Q: What does GGA-PBEsol give for a slab cut parallel to the (11-20) plane of RbSrCO3F (thickness ~8 Å, S replacing the outermost O atoms)?
A: The calculated min. direct gap is 3.173 eV.